Computed values

* wet-etch step in which HF and H3O⁺ in water jointly break the In-O bond of the In2O3 cluster model In(OH)F(H2O)-OIn(OH)2(H2O), 3 more waters included explicitly, 1 mol dm⁻³ etchant with its components already associated, metal first takes up the new ligand: B3LYP-D4/C-PCM (remark: this method missed its lab check; the metal has fewer neighbors than in many solids, so may react far more easily than its film; the metal may hold too few waters; ωB97M-V's barriers on metals are below measured ones; forms with a further bridge, which can be much lower, were left out) Gibbs energy rise at 25 °C (between the two points that set ωB97M-V's barrier) 39.1 kJ/mol
* Si–C bond-breaking reaction of Si(OH)3-CH(SiH3)2 (a cluster modeling SiC or SiCO) with F⁻ in water, microsolvated by 3 extra waters, 1 mol/L etchant, associative route: B3LYP-D4/C-PCM (remark: this method missed its lab check) Gibbs energy rise at 25 °C (between the two points that set ωB97M-V's barrier) 126.5 kJ/mol
* aqueous-phase scission of the Si-O linkage by F⁻ in the Si(CH3)2F-OSiH3 cluster representing a low-κ organosilicate dielectric, microsolvated by 3 extra waters, 1 mol/L etchant, associative route: B3LYP-D4/C-PCM (remark: this method missed its lab check) Gibbs energy rise at 25 °C (between the two points that set ωB97M-V's barrier) 85.5 kJ/mol
* aqueous cleavage of the Si-O bond of Si(C2H5)(OH)2-OSiH3 (a cluster model of a low-k film or a silane's monolayer) by water, 3 additional explicit water molecules, pure water, associative mechanism: B3LYP-D4/C-PCM (remark: this method missed its lab check) Gibbs energy rise at 25 °C (between the two points that set ωB97M-V's barrier) 116.4 kJ/mol
* silicon nitride wet-etch step in which water, aided by H2SO4, cleaves the Si-N bond of the model cluster Si(OH)3-NH2 in aqueous solution, with 3 extra water molecules treated explicitly, 1 mol L⁻¹ preassembled etchant, via an associative pathway: B3LYP-D4/C-PCM (remark: this method missed its lab check; ωB97M-V's Si-N barriers are far below those from measured etch rates) Gibbs energy rise at 25 °C (between the two points that set ωB97M-V's barrier) 25.4 kJ/mol
* Si–N bond cleavage by F⁻ in the silicon nitride cluster model Si(OH)F2-NHSiH3 in aqueous solution, microsolvated by 3 extra waters, 1 mol/L etchant, associative route: B3LYP-D4/C-PCM (remark: this method missed its lab check; ωB97M-V's Si-N barriers are far below those from measured etch rates) Gibbs energy rise at 25 °C (between the two points that set ωB97M-V's barrier) 46.6 kJ/mol
* Si-Si bond cleavage in Si(SiH3)2(OH)-SiH3 (a cluster model of silicon) by OH⁻ in aqueous solution, 1 further explicit water, etchant at 1 mol/L, associative path: B3LYP-D4/C-PCM (remark: this method missed its lab check; with so few waters the separated reactants lie too high, so the etchant seems too reactive) Gibbs energy rise at 25 °C (between the two points that set ωB97M-V's barrier) 69.4 kJ/mol
* wet-etch step in which HF and H3O⁺ in water jointly break the Si-N bond of the SiCN cluster model Si(CH2SiH3)(OH)2-NHSiH3, with 3 extra water molecules treated explicitly, 1 mol L⁻¹ preassembled etchant, via an associative pathway: B3LYP-D4/C-PCM (remark: this method missed its lab check; ωB97M-V's Si-N barriers are far below those from measured etch rates) Gibbs energy rise at 25 °C (between the two points that set ωB97M-V's barrier) 27.3 kJ/mol
* reaction in water of the OH⁻ anion with the silicon nitride model compound Si(NH2)2(OH)-NH2 to break the Si–N bond, microsolvated by 3 extra waters, 1 mol/L etchant, associative route: B3LYP-D4/C-PCM (remark: this method missed its lab check; ωB97M-V's Si-N barriers are far below those from measured etch rates) Gibbs energy rise at 25 °C (between the two points that set ωB97M-V's barrier) 74.1 kJ/mol
* reaction in which aqueous F⁻ cleaves the Si-H bond of SiHF2-H, microsolvated by 3 extra waters, 1 mol/L etchant, associative route: B3LYP-D4/C-PCM (remark: this method missed its lab check) Gibbs energy rise at 25 °C (between the two points that set ωB97M-V's barrier) 96.7 kJ/mol
* oxidation of the Si–H bond in Si(OH)2F-H by HO2⁻ in water, with 3 extra water molecules treated explicitly, 1 mol L⁻¹ etchant, oxidation via a multistep mechanism: B3LYP-D4/C-PCM (remark: this method missed its lab check) Gibbs energy rise at 25 °C (between the two points that set ωB97M-V's barrier) 46.7 kJ/mol
* oxidative attack of H2O2 on the Si–Si bond of the SiGe model cluster SiH(GeH3)(SiH3)-SiH3 in aqueous solution, with 3 extra water molecules treated explicitly, 1 mol L⁻¹ etchant, oxidation via a multistep mechanism: B3LYP-D4/C-PCM (remark: this method missed its lab check) Gibbs energy rise at 25 °C (between the two points that set ωB97M-V's barrier) 132.9 kJ/mol